Calculations on Cd_Hf in ferroelectric orthorhombic HfO2 with hybrid DFT (HSE06) (remark: this charge state isn't settled) yield a d_min(Cd–O), q = -2 of 2.13 Å and a distance of the Cd atom from the lattice site, charge -2 of 0.08 Å. Calculations on one Nb atom on free-standing monolayer 1T-PtS2 with one S vacancy in the upper face with RPBE on r²SCAN+rVV10 geometries (remark: not checked against measurements; a trap on the path costs more to leave; from below, a trap on the path costs more to leave; assumes that the spin changes freely) yield an activation energy for passing through the sheet from above, starting from the landing site of 0.60 eV and an out-of-plane diffusion barrier across the sheet from the bottom side, from the landing site of 0.04 eV.